## half-Heusler TaRuSb
HSE06 + spin-orbit coupling results
intrinsic carrier concentration at 600 K: 4.4e+14 per cm³
intrinsic carrier concentration at 900 K: 5.6e+16 per cm³